Computed values

a-MoO$_{3}$ surface (4.1 OH nm⁻²) representing the native oxide of molybdenum, reaction Ru(EtCp)2 → C14H17Ru* + H* (by C-H scission; Ru(EtCp)2 = bis(ethylcyclopentadienyl)ruthenium), 1.46 nm² slab cell, gas phase at 10 Pa / transition-state theory on optB88-vdW//r²SCAN+rVV10 (remark: r2SCAN+rVV10 missed its lab check on sticking probabilities; a by-product's leaving isn't counted; a lower path may exist; an electron probably moves on adsorption; its electronic state is in doubt; one patch of a glass that a learned potential made; the adsorbed molecule is an ion; the product can fall back, so it assumes a further step that takes 1 s; with estimated vibrations) / log10 of the net rate per site in s⁻¹, ignoring competing reactions (150 °C) -5.7 / log10 of the net rate per site in s⁻¹, ignoring competing reactions (250 °C) -4.3 / log10 of the net rate per site in s⁻¹, ignoring competing reactions (350 °C) -4.3 / log10 of the net rate per site in s⁻¹, ignoring competing reactions (450 °C) -5.5
CF$_{3}$/RuAl(110) adsorption system with a bare substrate, non-dissociative adsorption, θ = 1.00 nm⁻² / r²SCAN+rVV10 (remark: this method missed its lab check; at best metastable, as a reacted form is lower in r2SCAN+rVV10) / adsorption energy (negative if bound) -2.33 eV
the aqueous cleavage of the Ge-H bond of Ge(GeH3)2(OH)-H (a cluster model of germanium) by HF, 3 further explicit waters, etchant at 1 mol/L, direct path with no adduct / ωB97M-V/SMD//B3LYP-D4 (remark: this method missed its lab check; ωB97M-V's barriers for Ge and SiGe are far above those from measured etch rates) / Gibbs energy barrier at 25 °C (largest rise from the reactants or any minimum reached first) 125.9 kJ/mol / log10 of the Eyring rate per bond in s⁻¹ (25 °C, 1 mol/L of etchant) -9.3 / log10 of the second-order Eyring rate constant per bond in L mol⁻¹ s⁻¹ (25 °C, dilute limit) -9.3
cubic diamond (carbon), $\mathrm{Al_{C}}$ center, charge 0, spin 1/2, about C3v symmetry, nucleus: C with 4 C at 1.50 to 1.56 Å, 1.5 Å from the atom with the most spin, mean of 3 alike / DD-PBE0 on HSE06 geometries / isotropic ¹³C hyperfine coupling a -9.86 MHz / axial ¹³C hyperfine coupling b (A∥ = a + 2b) 3.25 MHz / net spin on the atom (in its Voronoi cell) 0.015 electrons
a-Si$_{3}$N$_{4}$ with 4.3 NH$_{2}$/nm² and 4.3 NH/nm², SiH4 adsorbed, 1.16 nm² slab cell, gas phase at 10 Pa / transition-state theory on optB88-vdW//r²SCAN+rVV10 (remark: not checked against measurements; one patch of a glass that a learned potential made; the slab has a lower form) / log10 of the equilibrium fractional coverage by the intact molecule, ignoring reactions (250 °C) -7.0
Pca2_1 HfO$_{2}$ (010) slab in vacuum (6 cation layers), polar axis: c, adsorbed H$_{2}$O: 4 per face, cell area: 26 Å² / HSE06 on r²SCAN+rVV10 geometries (remark: not checked against measurements) / energy relative to the bulk monoclinic (P21/c) phase and free H2O at 0 K -113.0 meV per cation / energy of the crystal that it was cut from relative to the bulk monoclinic (P21/c) phase 72.4 meV per cation
5-layer stack of BN in Ab Ca Ac Ba Ab stacking, stacking sequence read from the bottom up, capital letters denote anions / r²SCAN+rVV10 (remark: not checked against measurements) / mean electrostatic potential at layer 2's atoms minus layer 1's (from the bottom) -91.2 mV / electron transfer upward from layer 1 to layer 2 2.97 ×10¹² cm⁻² / mean electrostatic potential at layer 3's atoms minus layer 2's (from the bottom) -2.8 mV / electron transfer upward from layer 2 to layer 3 -0.02 ×10¹² cm⁻² / mean electrostatic potential at layer 4's atoms minus layer 3's (from the bottom) -122.5 mV / electron transfer upward from layer 3 to layer 4 3.25 ×10¹² cm⁻²
aniline/Ni(111) (clean surface), non-dissociative adsorption, θ = 1.20 nm⁻² / vdW-DF2 (remark: the same calculation in r2SCAN+rVV10 missed its lab check) / adsorption energy (negative if bound) -0.87 eV
Cu(111) (clean surface), reaction [C6H4S]H* + RuO4 → [C6H4S]ORuO2(OH)* at a full inhibitor layer of benzenethiol (bound by PhSH → C6H5S* + ½ H2; 5.4 per nm²), 1.48 nm² slab cell, gas phase at 10 Pa / transition-state theory on r²SCAN+rVV10 (remark: not checked against measurements; with estimated vibrations) / log10 of the reverse rate constant in s⁻¹ (250 °C) -4.6 / log10 of the reaction probability per collision (250 °C) -5.2
amorphous oxide with a metal composition of In:Ga:Zn = 1:2:1, Zn atom (bonded to 5 O; to 4 O without the defect; 3.27 Å from the defect) at an O vacancy (charge +2; the missing O was bonded to 2 Ga and 1 Zn; nearest metals Zn at 2.2 Å, Ga at 2.3 Å, Ga at 2.6 Å, Zn at 3.3 Å and Zn at 3.5 Å) / r2SCAN (remark: not checked against measurements; a learned potential made the glass; without the cell's charged background, about 0.2 eV higher per unit of positive charge; with the core hole its sign may differ) / initial-state Zn 1s binding-energy shift (relative to its element's mean in the defect-free film) -0.07 eV / initial-state Zn 1s binding-energy shift (relative to the same atom without the defect) -0.51 eV
amorphous Si$_{2}$N$_{2}$O surface model with NH$_{2}$, OH and NH groups at respective areal densities of 1.7, 3.4 and 3.4 nm⁻², reaction O-H* + RuO4 → O-RuO3(OH)*, 1.18 nm² slab cell, gas phase at 10 Pa / transition-state theory on rev-vdW-DF2//r²SCAN+rVV10 (remark: this method missed its lab check on sticking probabilities; its edge-sharing tetrahedra may be unusually reactive; one patch of a glass that a learned potential made; the slab has a lower form) / log10 of the reverse rate constant in s⁻¹ (250 °C) 11.2
amorphous InGaZnO$_{4}$ (a-InGaZnO$_{4}$), Ga atom (bonded to 5 O; 3.83 Å from the defect) at an O vacancy (charge +2; the missing O was bonded to 1 In, 1 Ga and 1 Zn; nearest metals In at 2.1 Å, Ga at 2.3 Å, Zn at 2.4 Å, In at 3.0 Å and In at 3.4 Å) / LAK on r²SCAN geometries (remark: such values missed their lab check; a learned potential made the glass; the sign means little, as η is near 1) / quadrupole coupling C_Q of ⁷¹Ga -24.4 MHz
gas-phase dissociative ionization e⁻ + WO2(OEt)2 → WO2(OEt) + OEt⁺ (rearranged) + 2 e⁻ / B2GP-PLYP-D3(BJ)//ωB97X-D3(BJ) (remark: not checked against measurements) / thermochemical threshold energy at 0 K 11.05 eV
amorphous indium gallium oxide with an atomic In:Ga ratio of 1:1, In atom (with a share of the trapped electrons; neighbours O at 2.12, 2.34, 2.34, 2.40 and 2.43 Å; nearest metal In at 2.93 Å; 4.24 Å from the defect) at interstitial H (charge -1; as a hydroxyl; nearest metals Ga at 2.5 Å, In at 2.6 Å, Ga at 2.8 Å, In at 3.2 Å and In at 3.3 Å) / r2SCAN (remark: not checked against measurements; a learned potential made the glass; metals trap two of the electrons, and in HSE06 such forms are almost never as stable as charge +1; without the cell's charged background, about 0.2 eV higher per unit of positive charge; with the core hole its sign may differ) / initial-state In 1s binding-energy shift (relative to its element's mean in the defect-free film) 0.27 eV / initial-state In 1s binding-energy shift (relative to the same atom without the defect) 0.16 eV
gaseous GeMe(NMe2)⁻, doublet, anion of: (dimethylamido)(methyl)germanium / ωB97X-D3(BJ) / Hirshfeld charge on the Ge atom -0.30 e / Hirshfeld charge on the methyl ligand -0.29 e / Hirshfeld charge on the dimethylamido ligand -0.41 e / Hirshfeld spin population on the Ge atom 0.79 / Hirshfeld spin population on the methyl ligand 0.08 / Hirshfeld spin population on the dimethylamido ligand 0.13
amorphous SiO2 with 4.1 OH per nm², reaction O-[C5H13O2Si]* + MoF6 → O-MoF5* + [C5H13O2Si]F at a full inhibitor layer of trimethoxy(propyl)silane (bound by Si(nPr)(OMe)3 + H* → SiC5H13O2* + CH4O; 2.8 per nm²), less one molecule per cell,, 1.45 nm² cell, gas at 10 Pa / transition-state theory on r²SCAN+rVV10 (remark: not checked against measurements; from a constrained structure, not a true saddle; one patch of a glass that a learned potential made; the slab has a lower form; with estimated vibrations) / log10 of the prefactor of the reaction from the adsorbed state in s⁻¹ (400 °C) 11.1 / log10 of the rate constant of the reaction from the adsorbed state in s⁻¹ (400 °C) -1.2
Sr and Zr co-doped wurtzite GaN (8.33% and 8.33% of cation sites, respectively), fully relaxed, single Ga$_{40}$Sr$_{4}$Zr$_{4}$N$_{48}$ SQS / PBEsol (remark: not checked against measurements) / lattice constant a 3.284 Å / lattice constant c 5.263 Å
gaseous SnBrI, name: bromoiodotin / B2GP-PLYP-D3(BJ)//ωB97X-D3(BJ) (remark: not checked against measurements; probably a little low, as the bonds to iodine come out too short) / vertical electron affinity 1.50 eV / anion vertical detachment energy 1.81 eV
hexagonal gallium nitride, $\mathrm{Ag_{Ga}}$ center, lowest-energy configuration for each charge state / HSEsol (remark: not checked against measurements) / relaxation volume (charge -2, Fermi level at the valence band top) 9.1 Å³ / relaxation volume (charge -2, Fermi level at the conduction band bottom) -2.6 Å³ / slope of the formation energy with tensile biaxial strain in the (001) plane (charge -2, Fermi level at the valence band top) -118 meV/% / slope of the formation energy with tensile strain under uniaxial stress along [100] (charge -2, Fermi level at the valence band top) -40 meV/%
amorphous oxide with a metal composition of In:Ga:Zn = 10:1:1, In atom (bonded to 5 O; to 6 O without the defect; 2.36 Å from the defect) at an O vacancy (charge +2; the missing O was bonded to 3 In and 1 Zn; nearest metals Zn at 2.3 Å, In at 2.3 Å, In at 2.4 Å, In at 2.7 Å and Zn at 3.1 Å) / LAK on r²SCAN geometries (remark: such values missed their lab check, which had only other elements; a learned potential made the glass) / quadrupole coupling C_Q of ¹¹⁵In 351 MHz
nitrided SiO$_{2}$ on (001) silicon, Si atom (bonded to 1 H at 1.49 Å and 3 Si at 2.33 to 2.36 Å; 0.6 Å into the Si from the interface) in a stack / HSE06 (remark: one small model of the interface) / intrinsic-atomic-orbital (IAO) charge of Si (ground state) 0.00 e
surface step NH$_{3}$* + F* → NH$_{2}$* + HF* on the Al/Rh-terminated (110) face of RhAl / harmonic transition-state theory on optB88-vdW//rev-vdW-DF2 (remark: the same calculation in rev-vdW-DF2 missed its lab check on barriers) / log10 of the backward rate constant in s⁻¹ (300 °C, per site at unit coverages) 10.6
electron-impact dissociative attachment of TeO$_{2}$Cl gas forming TeO$_{2}$ and Cl⁻ / B2GP-PLYP-D3(BJ)//ωB97X-D3(BJ) (remark: not checked against measurements) / thermochemical threshold energy at 0 K -2.65 eV
amorphous oxide with a metal composition of In:Ga:Zn = 1:3:6, Ga atom (with a share of the trapped electrons; neighbours O at 1.82, 1.90 and 1.92 Å; nearest metal Ga at 2.36 Å; 2.64 Å from the defect) at an O vacancy (charge 0; the missing O was bonded to 1 Ga and 3 Zn; nearest metals Zn at 2.1 Å, Zn at 2.1 Å, Zn at 2.5 Å, Ga at 2.6 Å and Ga at 3.1 Å) / r2SCAN (remark: a learned potential made the glass) / gain of s electrons in the atom's sphere (relative to the same atom without the defect) 0.08